DFT results

formula & case & theory & distance between the Al-Ni neighbours that the load stretches most (at the highest stress) [Å] & largest pore radius at the highest stress, measured to nuclear positions [Å] & largest lateral slip between neighbouring atoms at the highest stress [Å] \\
\hline
interstitial B at the Σ5 (210)[001] symmetric tilt grain boundary in CsCl-type NiAl & coverage of 1 B per 0.37 nm² of grain boundary, loaded in tension perpendicular to the boundary at 0 K without Poisson contraction, 88-site bicrystal supercell with a smallest lateral dimension of 5.7 Å and boundaries separated by 14 Å, strain referenced to the pristine bicrystal's length & r2SCAN meta-GGA & 3.21 & 2.2 & 0.3 \\